formula, symmetry, system, method, remark, result
ordered LaRh2Ge1.5Si0.5, No. 115, "neutral vacant Ge site (5-fold site), 30-atom cell, from the pure elements", PBEsol, -, energy of formation 3.46 eV
Ni5Al3, No. 65, "Zn replacing Ni (next to 4 Al and 8 Ni), 1 in 20", r2SCAN, -, substitution energy E_sub 0.29 eV
Ti5Ru6Al, No. 71, -, r2SCAN, -, computed band gap E_g 0.00 eV
Ta4NiP(101), No. 124, 7.6 Å film, r2SCAN+rVV10, -, E_surf 2.97 J/m^2
MgLa2(100), No. 63, 3.8 Å film, r2SCAN, -, mean nearest-neighbour distance 3.385 angstrom; film thickness (nucleus to nucleus) 1.933 angstrom; shortest nearest-neighbor distance 3.367 angstrom
Ti2NbAl3, No. 65, "In replacing Al (next to 4 Al, 2 Nb and 6 Ti), 1 in 18", r2SCAN, -, cell length a 3.994 angstrom; unit-cell parameter b 12.01 angstrom; cell length c 4.094 angstrom; average distance from the impurity site to the 12 nearest atoms 2.900 angstrom; relative change in mean atomic volume 0.965 %
BeZnTe2, No. 122, "Ga replacing Zn, 1 in 8", PBEsol, -, computed width of the largest electronic gap close to E_F 0.916 eV; computed E_gap (HOMO-LUMO) 0.000 eV
PtPd2Al, No. 69, "neutral Pt on the Al site, 32-atom cell, from the pure elements", HSE06, doubtful: it includes the strain energy of another functional's geometry, energy of formation 3.75 eV
shandite-type Ni3In2Se2, -, "Te replacing Se, 1 in 8", PBEsol, -, substitution energy E_sub 0.74 eV
Ba2SrTi3O9, No. 35, "neutral vacant O site (site 4 of 4), 30-atom cell", TASK, -, M_tot per cell 2 μB; max. atomic spin moment m_s 0.344 μB
Mg5Y3, No. 65, "Ca replacing Mg (site 3 of 3), 1 in 20", PBEsol, -, "near-Fermi-level density of states (DOS, window half-width ≈ 0.4 eV) 0.865 states/eV per atom"
RbGaP, No. 12, "neutral vacant Rb site, 36-atom cell", PBEsol, -, computed width of the largest electronic gap close to E_F 0.376 eV; computed E_gap (HOMO-LUMO) 0.000 eV
Zr3IrRhAuZn3, No. 143, "neutral Rh on the Zr site, 27-atom cell", HSE06, -, "near-Fermi-level density of states (DOS, window half-width ≈ 0.4 eV) 0.467 states/eV per atom"
SmRh2Ge2, No. 139, -, r2SCAN+SOC, -, "near-Fermi-level density of states (DOS, window half-width ≈ 0.2 eV) 0.832 states/eV per atom; max. atomic spin moment m_s 5.284 μB; maximum on-site orbital magnetic moment (absolute value) 0.701 μB"
ordered Sr0.5Ca0.5N2, No. 5, -, HSE12s+SOC, -, "near-Fermi-level density of states (DOS, window half-width ≈ 0.4 eV) 0.356 states/eV per atom"
InGeTe3, P-31m, -, HSE06+D3(BJ), -, computed band gap E_g 1.08 eV
gasparite-(La) (LaAsO4), -, "P replacing As, 1 in 4", HSE06, -, cell length a 6.712 angstrom; unit-cell parameter b 7.203 angstrom; cell length c 8.393 angstrom; average distance from the impurity site to the 4 nearest atoms 1.544 angstrom; relative change in mean atomic volume -1.806 %
SnB2TiO6, No. 148, "neutral interstitial O, 40-atom cell, from the pure elements", MACE-MPA-0 (machine-learned potential), -, energy of formation -0.41 eV
Au3CuSn4, P-3m1, "neutral Au vacancy (site 2 of 4), 48-atom cell", r2SCAN+SOC, -, "near-Fermi-level density of states (DOS, window half-width ≈ 0.4 eV) 0.347 states/eV per atom"
TaGaOCl4, No. 5, -, HSE06, doubtful: it includes the strain energy of another functional's geometry, ΔH_f -1.56 eV/atom
HfPdTe4, No. 164, "P replacing Te (next to 3 Pd), 1 in 16", rVV10, -, substitution energy E_sub 0.69 eV
RbKTlFeO4, No. 82, -, N12, not the ground state, shear modulus (VRH average) 13.10 GPa; Hill-averaged Young's modulus 35.73 GPa; second-order elastic constant C11 90.68 GPa; second-order elastic constant C12 33.28 GPa; second-order elastic constant C13 41.52 GPa; second-order elastic constant C33 38.09 GPa
AuTe2Cl, Cm, "(010) surface, 4.0 Å film", r2SCAN, doubtful, "near-Fermi-level density of states (DOS, window half-width ≈ 0.2 eV) 0.032 states/eV per atom"
LaYIrGa(010), No. 38, 4.2 Å film, r2SCAN+SOC, -, E_surf 0.87 J/m^2
BaIrPdIn2, P4/nmm, "(100) surface, 4.7 Å film", HSEsol+SOC, doubtful, "near-Fermi-level density of states (DOS, window half-width ≈ 0.2 eV) 0.373 states/eV per atom"
CsSrCl3, P4/mbm, "(100) surface, 7.8 Å film", r2SCAN+D3(BJ), -, VBM depth below vacuum 7.04 eV
LaRhGa3, I4mm, -, r2SCAN, -, cell length a 4.337 angstrom; cell length c 10.51 angstrom
HfZrCoSi2, No. 119, -, r2SCAN, -, second-order elastic constant C13 99.36 GPa; second-order elastic constant C33 256.6 GPa; second-order elastic constant C44 32.84 GPa; max. atomic spin moment m_s 1.463 μB; VRH Poisson's ratio 0.356; longitudinal sound velocity v_l (polycrystalline) 5.134 km/s
TiTa5Ni2, No. 115, -, HSE06, -, incompressibility 206 GPa
CoGaGe(100), No. 129, 7.8 Å film, PBEsol, -, mean nearest-neighbour distance 2.356 angstrom; film thickness (nucleus to nucleus) 6.327 angstrom; shortest nearest-neighbor distance 2.292 angstrom
Fe2CuAl3(110), No. 123, 6.1 Å film, LDA, -, "near-Fermi-level density of states (DOS, window half-width ≈ 0.2 eV) 0.919 states/eV per atom; spin polarisation of the electronic states near the Fermi level -43.16 %; max. atomic spin moment m_s 1.375 μB"
ZnSnO3, No. 155, "neutral Cu interstitial, 40-atom cell", HSE06, -, computed E_gap (HOMO-LUMO) 0.000 eV